Task: estimate the HSE06 hybrid DFT result for Ti4RhCu (P4/mmm).
Answer: calculated VBM–CBM gap 0.00 eV

Q: What does PET-OMat-S (machine-learned potential) give for Ti4GaC2P (#187)?
A: The shear modulus (VRH average) is 103.7 GPa, the VRH-averaged elastic modulus E is 252.5 GPa, the single-crystal elastic constant C11 is 271.2 GPa, the single-crystal elastic constant C12 is 83.32 GPa, the single-crystal elastic constant C13 is 91.42 GPa and the single-crystal elastic constant C33 is 263.2 GPa.